Computed values

Formula & Space group & Theory & Remark & Polycrystalline Young's modulus (Hill) [GPa] \\
\hline
Cr2 Ga1 & I4/mmm & r2SCAN & doubtful: the cells may be in different spin or electronic states, so their differences needn't come from the stated change & 284.0 \\